Computed values

When Zr$_6$CN (P$\bar{3}$1c) is calculated with DFT-r2SCAN, the main component V$_{zz}$ of the EFG tensor at N is -0.06 ×10²¹ V/m², the EFG asymmetry parameter η at the N site is 0.00, the magnitude of the N quadrupole coupling constant is 0.030 MHz and the frequency of the uppermost N NQR line is 0.023 MHz.
When Y2Au4Ga3Al (P-4m2) is calculated with DFT-r2SCAN, the main component V$_{zz}$ of the EFG tensor at Y is 3.09 ×10²¹ V/m², the EFG asymmetry parameter η at the Y site is 0.32, the main component V$_{zz}$ of the EFG tensor at Al is -0.95 ×10²¹ V/m², the EFG asymmetry parameter η at the Al site is 0.00, the magnitude of the Al quadrupole coupling constant is 3.38 MHz and the frequency of the uppermost Al NQR line is 1.01 MHz.
When Ag$_2$CuCoF$_6$ (P2$_1$/c) is calculated with r2SCAN+U, the main component V$_{zz}$ of the EFG tensor at Co is 9.43 ×10²¹ V/m², the EFG asymmetry parameter η at the Co site is 0.29, the magnitude of the Co quadrupole coupling constant is 95.7 MHz and the frequency of the uppermost Co NQR line is 20.3 MHz.
When Mg2Rh2Ga (P4/mbm) is calculated with DFT-r2SCAN, the main component V$_{zz}$ of the EFG tensor at Ga is 16.3 ×10²¹ V/m², the EFG asymmetry parameter η at the Ga site is 0.00, the magnitude of the Ga quadrupole coupling constant is 67.3 MHz and the frequency of the uppermost Ga NQR line is 33.6 MHz.
We ran DFT-r2SCAN on Ni$_5$Ga$_2$Si (I4/mmm) and found that its main component V$_{zz}$ of the EFG tensor at Ga is -4.27 ×10²¹ V/m², its EFG asymmetry parameter η at the Ga site is 0.00, its magnitude of the Ga quadrupole coupling constant is 17.6 MHz, its frequency of the uppermost Ga NQR line is 8.82 MHz, its main component V$_{zz}$ of the EFG tensor at Si is -0.06 ×10²¹ V/m² and its EFG asymmetry parameter η at the Si site is 0.00.
When La2Ni3RuGe4 (P-4m2) is calculated with DFT-r2SCAN, the main component V$_{zz}$ of the EFG tensor at La is -1.72 ×10²¹ V/m², the EFG asymmetry parameter η at the La site is 0.67, the magnitude of the La quadrupole coupling constant is 8.56 MHz, the frequency of the uppermost La NQR line is 1.75 MHz, the main component V$_{zz}$ of the EFG tensor at Ru is -1.72 ×10²¹ V/m² and the EFG asymmetry parameter η at the Ru site is 0.00.
We ran r2SCAN+U on CaFeV(P2O7)2 (P1) and found that its main component V$_{zz}$ of the EFG tensor at Ca is 4.22 ×10²¹ V/m², its EFG asymmetry parameter η at the Ca site is 0.73, its magnitude of the Ca quadrupole coupling constant is 4.16 MHz, its frequency of the uppermost Ca NQR line is 0.842 MHz, its main component V$_{zz}$ of the EFG tensor at Fe is -2.30 ×10²¹ V/m² and its EFG asymmetry parameter η at the Fe site is 0.74.
When NbFeGa (Imma) is calculated with DFT-r2SCAN, the main component V$_{zz}$ of the EFG tensor at Nb is 2.68 ×10²¹ V/m², the EFG asymmetry parameter η at the Nb site is 0.71, the magnitude of the Nb quadrupole coupling constant is 20.7 MHz, the frequency of the uppermost Nb NQR line is 3.31 MHz, the main component V$_{zz}$ of the EFG tensor at Fe is -2.56 ×10²¹ V/m² and the EFG asymmetry parameter η at the Fe site is 0.31.
When Rb2TlZnCl5 (I4/mcm) is calculated with r2SCAN+rVV10, the main component V$_{zz}$ of the EFG tensor at Zn is -0.60 ×10²¹ V/m², the EFG asymmetry parameter η at the Zn site is 0.00, the magnitude of the Zn quadrupole coupling constant is 1.76 MHz and the frequency of the uppermost Zn NQR line is 0.527 MHz.
When Y$_{12}$Cu$_6$Bi (Im$\bar{3}$) is calculated with DFT-r2SCAN, the main component V$_{zz}$ of the EFG tensor at Bi is 0.00 ×10²¹ V/m².
When WRh5Pt6 (Immm) is calculated with DFT-r2SCAN, the main component V$_{zz}$ of the EFG tensor at W is -1.93 ×10²¹ V/m² and the EFG asymmetry parameter η at the W site is 0.73.
When CuMnP2O7 (C2) is calculated with r2SCAN+U, the main component V$_{zz}$ of the EFG tensor at Cu is -19.2 ×10²¹ V/m², the EFG asymmetry parameter η at the Cu site is 0.01, the magnitude of the Cu quadrupole coupling constant is 102 MHz, the frequency of the uppermost Cu NQR line is 50.9 MHz, the main component V$_{zz}$ of the EFG tensor at Mn is 8.48 ×10²¹ V/m² and the EFG asymmetry parameter η at the Mn site is 0.20.
We ran DFT-r2SCAN on Rh$_2$VIn (I4/mmm) and found that its main component V$_{zz}$ of the EFG tensor at In is 0.32 ×10²¹ V/m², its EFG asymmetry parameter η at the In site is 0.80, its magnitude of the In quadrupole coupling constant is 6.06 MHz and its frequency of the uppermost In NQR line is 0.956 MHz.
When Mg$_4$Ag$_2$Ga$_3$ (C2/m) is calculated with DFT-r2SCAN, the main component V$_{zz}$ of the EFG tensor at Ag is -1.61 ×10²¹ V/m² and the EFG asymmetry parameter η at the Ag site is 0.89.
When Cs$_2$TlInCl$_6$ (Fm$\bar{3}$m) is calculated with r2SCAN+rVV10, the main component V$_{zz}$ of the EFG tensor at Cs is 0.00 ×10²¹ V/m², the main component V$_{zz}$ of the EFG tensor at Tl is 0.00 ×10²¹ V/m², the main component V$_{zz}$ of the EFG tensor at In is 0.00 ×10²¹ V/m², the main component V$_{zz}$ of the EFG tensor at Cl is 11.5 ×10²¹ V/m², the EFG asymmetry parameter η at the Cl site is 0.00 and the magnitude of the Cl quadrupole coupling constant is 22.7 MHz.
We ran r2SCAN+rVV10 on Ca4SiN (Cmcm) and found that its main component V$_{zz}$ of the EFG tensor at Si is 2.95 ×10²¹ V/m², its EFG asymmetry parameter η at the Si site is 0.37, its main component V$_{zz}$ of the EFG tensor at N is -0.69 ×10²¹ V/m², its EFG asymmetry parameter η at the N site is 0.91, its magnitude of the N quadrupole coupling constant is 0.340 MHz and its frequency of the uppermost N NQR line is 0.333 MHz.
We ran DFT-r2SCAN on TaVGe$_4$ (C2/m) and found that its main component V$_{zz}$ of the EFG tensor at Ta is -3.99 ×10²¹ V/m², its EFG asymmetry parameter η at the Ta site is 0.69, its magnitude of the Ta quadrupole coupling constant is 306 MHz, its frequency of the uppermost Ta NQR line is 62.2 MHz, its main component V$_{zz}$ of the EFG tensor at V is -1.23 ×10²¹ V/m² and its EFG asymmetry parameter η at the V site is 0.95.
We ran DFT-r2SCAN on Y$_2$CoRh (P4/mmm) and found that its main component V$_{zz}$ of the EFG tensor at Y is -2.93 ×10²¹ V/m², its EFG asymmetry parameter η at the Y site is 0.69, its main component V$_{zz}$ of the EFG tensor at Co is -0.14 ×10²¹ V/m², its EFG asymmetry parameter η at the Co site is 0.00, its magnitude of the Co quadrupole coupling constant is 1.42 MHz and its frequency of the uppermost Co NQR line is 0.304 MHz.
We ran DFT-r2SCAN on Tl2Ba4O6(CO3) (Cm) and found that its main component V$_{zz}$ of the EFG tensor at Tl is -44.7 ×10²¹ V/m², its EFG asymmetry parameter η at the Tl site is 0.44, its main component V$_{zz}$ of the EFG tensor at C is 3.14 ×10²¹ V/m² and its EFG asymmetry parameter η at the C site is 0.01.
When Rb$_2$CaMnF$_6$ (Fm$\bar{3}$m) is calculated with r2SCAN+U, the main component V$_{zz}$ of the EFG tensor at Rb is 0.00 ×10²¹ V/m², the main component V$_{zz}$ of the EFG tensor at Ca is 0.00 ×10²¹ V/m², the main component V$_{zz}$ of the EFG tensor at Mn is 0.00 ×10²¹ V/m², the main component V$_{zz}$ of the EFG tensor at F is 3.28 ×10²¹ V/m² and the EFG asymmetry parameter η at the F site is 0.00.
We ran DFT-r2SCAN on RhPt$_3$Ge$_2$ (Pmc2$_1$) and found that its main component V$_{zz}$ of the EFG tensor at Rh is -0.97 ×10²¹ V/m² and its EFG asymmetry parameter η at the Rh site is 0.88.
We ran DFT-r2SCAN on MgTi$_2$Ir$_5$B$_2$ (P4/mbm) and found that its main component V$_{zz}$ of the EFG tensor at Mg is -0.02 ×10²¹ V/m², its main component V$_{zz}$ of the EFG tensor at Ti is -3.16 ×10²¹ V/m², its EFG asymmetry parameter η at the Ti site is 0.76, its magnitude of the Ti quadrupole coupling constant is 18.9 MHz, its frequency of the uppermost Ti NQR line is 3.79 MHz and its main component V$_{zz}$ of the EFG tensor at B is 0.37 ×10²¹ V/m².
We ran r2SCAN+U on K$_2$PuI$_4$Cl$_2$ (C2/m) and found that its main component V$_{zz}$ of the EFG tensor at K is -1.12 ×10²¹ V/m², its EFG asymmetry parameter η at the K site is 0.01, its magnitude of the K quadrupole coupling constant is 1.63 MHz, its frequency of the uppermost K NQR line is 0.816 MHz, its main component V$_{zz}$ of the EFG tensor at I is 16.6 ×10²¹ V/m² and its EFG asymmetry parameter η at the I site is 0.54.
When Sr$_2$CuAg$_4$Al$_5$ (Amm2) is calculated with DFT-r2SCAN, the main component V$_{zz}$ of the EFG tensor at Cu is -0.69 ×10²¹ V/m², the EFG asymmetry parameter η at the Cu site is 0.57, the magnitude of the Cu quadrupole coupling constant is 3.68 MHz and the frequency of the uppermost Cu NQR line is 1.94 MHz.